DFT results

| Formula | System | Theory | Remark | Isotropic component of the ⁹¹Zr hyperfine tensor [MHz] |
|---|---|---|---|---|
| m-ZrO2 | oxygen divacancy (V_O–V_O), charge +1, spin 1/2, on the O site with 4 Zr at a mean 2.21 Å and the O site with 3 Zr at a mean 2.09 Å, about C1 symmetry, nucleus: Zr with 7 O at 2.05 to 2.28 Å, 6.3 Å from the atom with the most spin | HSE06 | hardly checked against measurements for such a metal; much of the isotropic part may be the PAW potential's error; the isotropic part is numerically unsure by about 3 MHz; the orbital term is left out, and may be large; the isotropic part lacks core polarization | -6.62 |